Computed values

Task: estimate the r2SCAN+D3(BJ)-ATM result for the Sr-Zn-Ga compound Sr2Zn3Ga5 (P-4m2) (remark: doubtful).
Answer: density of states within about 0.4 eV of the Fermi level 0.296 states/eV per atom

Task: estimate the r²SCAN result for a neutral Y interstitial in rock-salt YSe (Fm-3m) (32-atom cell).
Answer: density of states within about 0.4 eV of the Fermi level 0.477 states/eV per atom